formula & symmetry & system & theory & remark & result \\
\hline
RbKNaSb & P$\bar{3}$m1, no. 164 & (10$\bar{1}$0)-oriented surface, 14.6 Å film & HSE06 & doubtful: the gap is so narrow that the bands may be crossed or inverted & theoretical electronic band gap 0.07 eV \\
AuCoS$_{2}$ & P2/c, no. 13 & (010)-oriented surface, 13.2 Å film & r²SCAN+rVV10 & - & WF 5.12 eV \\
YGa$_{2}$Sb & P4/mmm, no. 123 & As$_{\mathrm{Sb}}$, 1 in 8 & LDA & - & N(E) within ~0.4 eV of E$_{F}$ 0.380 states/eV per atom \\
CaPdZn$_{2}$Ge & C2, no. 5 & Au$_{\mathrm{Zn}}$ (5-fold site), 1 in 10 & SevenNet-l3i5 (machine-learned potential) & - & substitutional energy -0.43 eV \\
Rb2NaScBr6 & I4/m & neutral H interstitial, 30-atom cell, from the pure elements & HSE06 & doubtful: it includes the strain energy of another functional's geometry & E$_{form}$ 2.41 eV \\
Ti$_{4}$IrRh & P4/mmm, no. 123 & v$_{\mathrm{Ti}}^{×}$ (next to 1 Ir, 4 Rh and 9 Ti), 24-atom cell & v2-sregTM & - & N(E) within ~0.4 eV of E$_{F}$ 0.826 states/eV per atom \\
Ru$_{2}$NiAl$_{3}$ & P4/mmm, no. 123 & - & SG4 & - & theoretical electronic band gap 0.00 eV \\
post-perovskite CaRuO$_{3}$ & - & - & r²SCAN+SOC & - & N(E) within ~0.4 eV of E$_{F}$ 0.632 states/eV per atom \\